[rev-vdW-DF2] one Mg atom adsorbed on the Ta-terminated side of a clean θ-TaN(0001) slab: distance to the closest Ta atom at the transition state for the easiest surface hop = 2.83 angstrom, elevation above the unadsorbed surface's outermost atom at the activated state of the easiest hop = 2.37 angstrom, atoms-in-molecules (AIM) charge at the saddle point of the minimum-barrier hop = 0.95 e, magnitude of the adatom's Hirshfeld spin moment at the transition state of the lowest-barrier hop = 0.00 μB
[r2SCAN+rVV10] a single Co adatom on Ta(110) with Al in a quarter of its top layer (remark: the added element's arrangement is assumed): distance to the closest Ta atom at the transition state for the easiest surface hop = 2.40 angstrom, elevation above the unadsorbed surface's outermost atom at the activated state of the easiest hop = 1.80 angstrom, atoms-in-molecules (AIM) charge at the saddle point of the minimum-barrier hop = -0.45 e, magnitude of the adatom's Hirshfeld spin moment at the transition state of the lowest-barrier hop = 1.90 μB